- ordered Mg₀.₂₅Cd₀.₇₅S in Amm2, #38: PBE static dielectric constant 9
- AlAs, +1.5% (001) biaxial strain: PBEsol static dielectric constant 12 [lab value: unstrained AlAs (zincblende, F-43m): static permittivity = 10.1 (298 K)]
- alpha-CsCl, -1.5% (111) biaxial strain: PBE static dielectric constant 10 [lab value: unstrained CsCl (Pm-3m): static permittivity = 7.2 (table mostly at 300 K)]
- K₂NaAlF₆ in Fm3̄m, #225, under biaxial strain of +3% in the (110) plane, other dimensions fixed: PBEsol static dielectric constant 9
- 8H-ZnS in P6₃mc, #186: r²SCAN static dielectric constant 8 [lab value: ZnS (β, F-43m): static permittivity = 8.3]
- RbKZn2F6 in Fm-3m: PBE static dielectric constant 10
- GaAl₂P₃ in I4̄m2, #119, under biaxial strain of +2% in the (100) plane, other dimensions fixed: PBEsol static dielectric constant 12
- tetragonal ZrOS in P4/nmm, #129, uniaxial strain ∥ [110]: +2%: PBEsol (remark: doubtful) static dielectric constant 22
- BaLiTeF in P4/nmm, #129: PBEsol static dielectric constant 11
- Cu₂GaAlO₄ in P3̄m1, #164, uniaxially strained by +1% along [112̄0], zero transverse strain: PBEsol static dielectric constant 10
- γ-Ge₃N₄ in Fd3̄m, #227: PBE static dielectric constant 16 [lab value: Ge3N4 (phase not stated): static permittivity = 6.5 (film)]
- NaBiS₂ in R3̄m, #166, -0.8% (0001) biaxial strain: PBEsol static dielectric constant 36